Calculated properties

[hybrid DFT (HSE06)] β-Si3N4, N self-interstitial, charge +2, spin 1/2, about Cs symmetry, nucleus: N with 3 Si at 1.67 to 1.73 Å, 3.67 Å from the atom with the most spin: N_p↑ − N_p↓ in the atom's PAW sphere = 0.016 electrons
[DFT (r2SCAN)] a-InGaZnO4 obtained at a quenching rate of 3 K ps⁻¹, Ga atom (with a share of the trapped electrons; neighbours O at 1.82, 1.84 and 1.86 Å; nearest metal Ga at 2.37 Å; 1.73 Å from the defect) at an O vacancy (charge 0; the missing O was bonded to 3 Ga; nearest metals Ga at 1.7 Å, Ga at 1.9 Å, Ga at 2.4 Å, Ga at 2.8 Å and Zn at 3.3 Å) (remark: a learned potential made the glass): change in s-orbital occupation in the atomic sphere relative to the same atom in the defect-free structure = 0.06
[DFT (PBEsol)] Cu diffusion along the (10-12)[1-210] symmetric tilt grain boundary in hcp Ru (remark: the same calculation in r2SCAN missed its lab check): ΔE for moving the solute from its most stable bulk Ru site to the segregation site (negative = downhill) = -0.60 eV
[scalar-relativistic MP2] isolated neutral Ga–Ir atom pair, most stable electronic state found, E = 0 for the dissociated atoms (remark: not checked against measurements; lacks spin-orbit coupling, which matters here): two-body interaction energy at 1.6 Å separation = 7.083 eV, two-body interaction energy at 1.8 Å separation = -0.074 eV, two-body interaction energy at 2 Å separation = -2.784 eV